{"formula": "ScAgBaSe3", "sg": "P21/m, no. 11", "case": "missing Se atom (V_Se), site 2e at 0.73 0.25 0.95, in the growth that favours it most", "xc": "r²SCAN+rVV10 with HSE06 band edges", "remark": "further charges may be stable", "defect formation energy ΔHD,q (q = +2, EF = EV) [eV]": 1.42, "defect formation energy ΔHD,q (q = +1, EF = EV) [eV]": 1.79, "defect formation energy ΔHD,q (q = 0, EF = EV) [eV]": 1.94}
{"formula": "VZr2Te6", "sg": "C2/m, no. 12", "xc": "r²SCAN+rVV10", "geometric thickness of one layer (without vdW radii) [Å]": 3.62, "monolayer strain on release from the crystal [%]": -0.6, "interlayer d-spacing of the bulk [Å]": 6.67, "distance of closest approach between atoms of different layers [Å]": 3.83}
{"formula": "MgZn7O8", "sg": "Cm", "case": "(001) surface, ending in Zn2O2 over Zn2O2 and Zn2O2, from the bulk band edges", "xc": "HSE06", "CBM depth below vacuum [eV]": 4.32}
{"formula": "InNb0.25Ta0.75O4", "sg": "P2/c, no. 13", "case": "random substitutional alloy", "xc": "r2SCAN", "volume per atom [Å^3/atom]": 12.1}
{"formula": "La5O2NS4", "sg": "C2/m", "case": "Pm on La's site, site 4i at 0.08 0 0.59", "xc": "r²SCAN with HSE06 band edges", "300 K emission peak width (FWHM) for capture of a CBM electron by the +1 charge state [eV]": 0.44}
{"formula": "WS2", "sg": "P-6m2, no. 187", "case": "interstitial H atom (H_i), in the growth that favours it most", "xc": "r²SCAN+rVV10 with HSE06 band edges", "defect formation energy ΔHD,q (q = +1, EF = EV) [eV]": 1.42, "defect formation energy ΔHD,q (q = 0, EF = EV) [eV]": 2.49, "defect formation energy ΔHD,q (q = -1, EF = EV) [eV]": 3.93}
{"formula": "K3B6O10Br", "sg": "R3m", "case": "Ba on K's site", "xc": "HSE06", "trap level Et − Ev (+1/0) [eV]": 5.65, "trap depth Ec − Et (+1/0) [eV]": 1.01, "trap level Et − Ev (0/−1) [eV]": 6.41, "trap depth Ec − Et (0/−1) [eV]": 0.25}
{"formula": "Y2Se3", "sg": "Fddd", "case": "(103) surface, ending in Y2Se3 over Y2Se3", "xc": "r²SCAN+rVV10", "vertical relaxation of surface yttrium (negative towards the centre of the slab) [Å]": -0.14}
{"formula": "ordered Sc0.5Al0.5N", "sg": "Pmc21, no. 26", "case": "Mg dopant on a Sc site (Mg_Sc), in the growth that favours it most", "xc": "r²SCAN with HSE06 band edges", "remark": "further charges may be stable", "defect formation energy ΔHD,q (q = +1, EF = EV) [eV]": 1.88, "defect formation energy ΔHD,q (q = 0, EF = EV) [eV]": 1.17, "defect formation energy ΔHD,q (q = -1, EF = EV) [eV]": 1.78}
{"formula": "MgTi2O10P2", "sg": "P21/c, no. 14", "case": "Er dopant on a Mg site (Er_Mg)", "xc": "r²SCAN with HSE06 band edges", "remark": "further charges may be stable", "emission linewidth at room temperature for hole capture by the 0 charge state [eV]": 0.73}
{"formula": "beta-Ca2SiO4", "sg": "P21/c", "case": "(001) surface, ending in CaO over O, from the bulk band edges", "xc": "HSE06", "CBM depth below vacuum [eV]": -0.88}
{"formula": "ZrCuKS3", "sg": "Cmcm, no. 63", "case": "antisite K on the Cu sublattice (K_Cu), in the growth that favours it most", "xc": "r²SCAN with HSE06 band edges", "formation energy for EF in the middle of the band gap [eV]": 3.45}
{"formula": "ordered Ba0.5Ca0.5CO3", "sg": "P21/m, no. 11", "case": "missing O atom (V_O), site 4f at 0.35 0.54 0.11", "xc": "r²SCAN with HSE06 band edges", "trap level Et − Ev (+2/+1) [eV]": 2.34, "trap depth Ec − Et (+2/+1) [eV]": 4.38, "trap level Et − Ev (+1/0) [eV]": 2.35, "trap depth Ec − Et (+1/0) [eV]": 4.37, "trap level Et − Ev (0/−1) [eV]": 5.41, "trap depth Ec − Et (0/−1) [eV]": 1.31}
{"formula": "AlY2", "sg": "Pnma, no. 62", "case": "(101) surface, top layer Y, then Al and 2 Y", "xc": "r2SCAN", "vertical relaxation of surface yttrium (negative towards the centre of the slab) [Å]": -0.08}
{"formula": "Nb4Sr3O12", "sg": "Im-3, no. 204", "xc": "r2SCAN", "volume per atom [Å^3/atom]": 13.4}
{"formula": "AgInSeS", "sg": "Cc", "case": "(11-1) surface, ending in Se over In, from the bulk band edges", "xc": "r²SCAN+rVV10", "IP [eV]": 5.71}
{"formula": "La0.5V0.5Pd3", "sg": "Pm-3m, no. 221", "case": "random substitutional alloy", "xc": "r2SCAN", "mean abs. μ_spin in V spheres [μ_B]": 1.94}
{"formula": "monoclinic Mo2BaTeO9", "case": "(001) surface, top layer Ba, then O, from the bulk band edges", "xc": "r2SCAN", "IP [eV]": 5.84}
{"formula": "Sr3GaN3", "sg": "P63/m", "case": "N on Ga's site, in the growth that favours it most", "xc": "r²SCAN with HSE06 band edges", "formation energy for EF in the middle of the band gap [eV]": 2.06}
{"formula": "HfCu2Te2Se", "sg": "C2/m, no. 12", "xc": "r2SCAN", "volume per atom [Å^3/atom]": 23.9}
{"formula": "Mg2SrN2", "sg": "P-3m1, no. 164", "case": "Fe dopant on a Mg site (Fe_Mg)", "xc": "r²SCAN with HSE06 band edges", "unpaired-spin count for q = +4": 2, "unpaired-spin count for q = +3": 3, "unpaired-spin count for q = +2": 4, "unpaired-spin count for q = +1": 5, "unpaired-spin count for q = 0": 4}
{"formula": "CaF2", "sg": "Fm-3m, no. 225", "case": "Ca interstitial migration, ion charge: 2, path: the easiest", "xc": "r²SCAN on a learned potential's paths", "Em [eV]": 2.46}
{"formula": "Ag5YSr2S6", "sg": "C2/m, no. 12", "case": "missing Ag atom (V_Ag), site 4i at 0.35 0 0.04", "xc": "r²SCAN with HSE06 band edges", "trap level Et − Ev (0/−1) [eV]": 0.06, "trap depth Ec − Et (0/−1) [eV]": 2.23}
{"formula": "Y2C3O9", "sg": "I213, no. 199", "case": "Y self-interstitial (Y_i), in the growth that favours it most", "xc": "r²SCAN with HSE06 band edges", "remark": "further charges may be stable", "defect formation energy ΔHD,q (q = +3, EF = EV) [eV]": -7.32, "defect formation energy ΔHD,q (q = +2, EF = EV) [eV]": -2.73, "defect formation energy ΔHD,q (q = +1, EF = EV) [eV]": 1.46, "defect formation energy ΔHD,q (q = 0, EF = EV) [eV]": 7.10, "defect formation energy ΔHD,q (q = -1, EF = EV) [eV]": 12.84, "defect formation energy ΔHD,q (q = -2, EF = EV) [eV]": 19.54}
{"formula": "monoclinic Ga2O3", "case": "Li dopant on a Ga site complexed with a Zn dopant on a Ga site (Li_Ga–Zn_Ga)", "xc": "HSE06", "remark": "the host may rearrange around Li_Ga–Zn_Ga(+1)", "trap level Et − Ev (+1/0) [eV]": 1.11, "trap depth Ec − Et (+1/0) [eV]": 3.08}
{"formula": "Mo4AlS8", "sg": "F-43m, no. 216", "case": "(100) surface, top layer 4 S, then 2 Mo, from the bulk band edges", "xc": "HSE06", "CBM depth below vacuum [eV]": 4.69}
{"formula": "β-Gd2B4O9", "case": "(100) surface, top layer O, then half a plane of B, O, Gd, O and 3 O", "xc": "r2SCAN", "surface energy [J/m^2]": 0.89}
{"formula": "theta-Al2O3", "case": "Mg dopant on an Al site complexed with a N dopant on an O site (Mg_Al–N_O)", "xc": "HSE06", "remark": "Mg_Al–N_O(+3) has rearranged away from the named sites; the host may rearrange around Mg_Al–N_O(+3)", "trap level Et − Ev (+3/+2) [eV]": 0.39, "trap depth Ec − Et (+3/+2) [eV]": 6.18}
{"formula": "InScO3", "sg": "R-3, no. 148", "case": "missing O atom (V_O)", "xc": "r²SCAN with HSE06 band edges", "remark": "further charges may be stable", "zero-phonon transition energy for hole capture by the q = +1 defect [eV]": 2.72, "structural relaxation energy after a defect of charge +1 captures a hole [eV]": 1.06, "mean phonon energy Eph for capture of a hole by the +1 charge state [meV]": 44, "lower limit on the Huang–Rhys factor for hole capture by a center of charge +1": 24.0, "crossing-point barrier for nonradiative multiphonon hole capture by the center in charge state +1 [eV]": 0.65, "PL band maximum ħω_max for radiative capture of a VBM hole in charge state +1 [eV]": 1.66}
{"formula": "MoMgN2", "sg": "P63/mmc, no. 194", "case": "(10-10) surface, top layer Mo (out of MoN2), then 2 N (out of MoN2) and 2 Mg, from the bulk band edges", "xc": "r2SCAN", "CBM depth below vacuum [eV]": 2.18}
{"formula": "ScYSrTe4", "sg": "P2/m, no. 10", "case": "(111) surface, top layer Te, then SrYScTe2", "xc": "r²SCAN+rVV10", "surface energy [J/m^2]": 0.44}
{"formula": "monoclinic HfO2", "sg": "P21/c, no. 14", "case": "Mg dopant on a Hf site (Mg_Hf)", "xc": "HSE06", "remark": "the host may rearrange around Mg_Hf(+2); the host may rearrange around Mg_Hf(+1)", "trap level Et − Ev (+2/+1) [eV]": 0.16, "trap depth Ec − Et (+2/+1) [eV]": 5.53}